Simulation summary

- tetragonal Nb5Mo3 (P4/mmm, no. 123), at 3 GPa: HSE12s calculated band gap 0.00 eV